First-principles data

Ca3CSe in Pnma, no. 62 by r2SCAN → formation energy from the elements -0.78 eV per atom
αII-vanadyl phosphate by r2SCAN+rVV10 → bulk modulus 50 GPa